Computed values

InGaZnO<sub>4</sub> (amorphous, quench rate = 3 K/ps), In atom (bonded to 5 O; 2.61 Å from the defect) at interstitial H (charge +1; as a hydroxyl; nearest metals Zn at 2.5 Å, In at 2.6 Å, Ga at 2.9 Å, Zn at 2.9 Å and Zn at 3.1 Å)
functional: DFT (r2SCAN)
remark: not checked against measurements; a learned potential made the glass; includes a lasting rearrangement of the glass; without the cell's charged background, about 0.2 eV higher per unit of positive charge; with the core hole its sign may differ
In 1s BE shift (initial state only) vs. mean In BE of the defect-free film: 0.29 eV
initial-state In 1s core-level binding energy shift relative to the same atom in the defect-free structure: 0.06 eV